When a neutral Mo vacancy (V_Mo) (next to 6 S) in ordered MoS1.5Se0.5 in P-3m1 (supercell size: 36 atoms, reference: pure elements) is calculated with rSCAN (remark: doubtful: it includes the strain energy of another functional's geometry), the E_form is 6.92 eV.
When Ga replacing Ge (Ga_Ge) in ordered Ge0.125Si0.875 in P-43m (dopant: Ga, 25%) is calculated with DFT (PBE), the a is 5.502 Å, the ⟨d_NN⟩ (dopant site, 4-fold coordination) is 2.403 Å and the ΔV_atom/V_atom is 0.036 %.
We ran r2SCAN meta-GGA on ZrSnO4 in Pmma and found that its ω_max(Γ) of the simulation cell is 951.0 cm-1.
We ran DFT (PBEsol) on Cl replacing Se (Cl_Se) in Ca6Pb2NSe in Fm-3m (site fraction 1/4) (remark: doubtful) and found that its N(E) within ~0.4 eV of E_F is 0.290 states/eV per atom.
When the (010) face of Ag2O3 (disilver trioxide) in Fdd2 (t_film = 9.7 Å) is calculated with PBE+D3, the ionization energy is 6.92 eV.
When Al3InAsSb3 in Pm is calculated with PBE0, the calculated band gap E_g is 1.63 eV.
When a neutral Li vacancy (V_Li) in LiC in Immm (32-atom supercell) is calculated with DFT-LDA, the total spin moment m_s of the cell is 1 μB and the largest local spin magnetic moment μ_spin is 0.115 μB.
When the (11-20) surface of Ti2NP in R-3m (9.5 Å film) is calculated with DFT-LDA, the electron work function is 4.29 eV.
When a neutral Si vacancy (V_Si) in ordered Ge0.5Si0.5O2 in C2221 (supercell size: 24 atoms, reference: pure elements) is calculated with DFT (PBEsol) (remark: doubtful: it includes the strain energy of another functional's geometry), the E_form is 14.90 eV.
We ran DFT (PBE) on the neutral H interstitial (H_i) in Sr3VRuO7 in I4mm (24-atom supercell) and found that its max. displacement of host atoms is 0.299 Å.
When NbMoW2Se8 in Pmm2 is calculated with r2SCAN meta-GGA, the N(E) within ~0.4 eV of E_F is 0.305 states/eV per atom.
We ran WC on the (110) surface of BeNi in Pm-3m (9.1 Å film) and found that its N(E) within ~0.2 eV of E_F is 0.428 states/eV per atom.
We ran DFT (PBEsol) on Sc replacing Ti (Sc_Ti) (site 1 of 2) in Ti3VO8 in Cmmm (site fraction 1/6) and found that its a is 6.441 Å, its lattice parameter b is 6.563 Å, its unit-cell parameter c is 5.904 Å, its ⟨d_NN⟩ (dopant site, 6-fold coordination) is 2.067 Å and its ΔV_atom/V_atom is 2.040 %.
We ran DFT (PBE) on Y2CH2 in P-3m1 (remark: doubtful) and found that its N(E) within ~0.2 eV of E_F is 0.086 states/eV per atom.
We ran DFT (PBE) on ordered Na0.5Li0.5Ta0.5Nb0.5O3 in C2 and found that its average distance between Li and its 4 nearest neighbours is 2.053 Å and its average distance between Na and its 4 nearest neighbours is 2.381 Å.
We ran DFT-LDA on Bi2Te3 (bismuth(III) telluride) in R-3m and found that its calculated E_g (direct) is 0.198 eV. When Bi2Te3 (R-3m) is measured, the smallest direct gap is 0.18 eV.